DFT results

r2SCAN gives the (011) surface plane of orthorhombic molybdenum nickel boride (MoB-terminated, with MoB beneath) a work function of 3.96 eV.